Task: estimate the LDA result for SnSe (tin selenide) [P2₁/m, No. 11] (external pressure of 1.5 GPa) (remark: without LO-TO splitting).
Answer: highest zone-center phonon frequency 175 cm-1

Task: estimate the MACE-MPA-0 (machine-learned potential) result for YZrN₂ [P4/mmm, No. 123].
Answer: shear modulus (Hill average) 132.5 GPa, Young's modulus (Hill average) 327.0 GPa, elastic constant C11 384.0 GPa, elastic constant C12 136.6 GPa, elastic constant C13 101.1 GPa and elastic constant C33 398.5 GPa

Task: estimate the SOGGA result for Sn₄SiGe₃ [Pmm2, No. 25].
Answer: volume 27.7 Å³/atom

Q: What does HSE06 give for BaZn [Pm3̄m, No. 221]?
A: The volume is 35.0 Å³/atom.

Q: What does PET-MAD-S 1.6 (machine-learned potential) give for HfPdCu [I4mm]?
A: The formation energy is -0.50 eV/atom.

Task: estimate the PBEsol+D4 result for RbIBr₂ (rubidium dibromoiodide) [R3̄m, No. 166].
Answer: formation energy -1.22 eV/atom

Task: estimate the r²SCAN result for SrPtSi₃ [I4mm, No. 107] (remark: without LO-TO splitting).
Answer: highest zone-center phonon frequency 365 cm-1

Q: What does PBEsol give for Ti₆NbMoGe₄ [C2/m, No. 12]?
A: The elastic Debye temperature is 410.3 K.

Q: What does r²SCAN give for TiRh₇ [Fm3̄m, No. 225] (+3% equibiaxial strain in (001))?
A: The lowest optical phonon at the zone centre (negative if imaginary) is 95.03 cm⁻¹.

Task: estimate the PET-MAD-S 1.6 (machine-learned potential) result for Sc4NbTe4 [C2/m] (remark: without LO-TO splitting).
Answer: highest zone-center phonon frequency 241 cm-1

Task: estimate the PET-OMat-S (machine-learned potential) result for SrNiMn₂ [R3m, No. 160] (remark: not the ground state).
Answer: shear modulus (Hill average) 20.66 GPa, Young's modulus (Hill average) 52.42 GPa, elastic constant C11 79.85 GPa, elastic constant C12 27.00 GPa, elastic constant C13 16.65 GPa and elastic constant C33 63.72 GPa

Task: estimate the HSE06 result for CrNi5 [Cmmm] (remark: doubtful: the run may have ended in a false, metastable or unconverged electronic or spin state; without LO-TO splitting).
Answer: highest zone-center phonon frequency 306 cm-1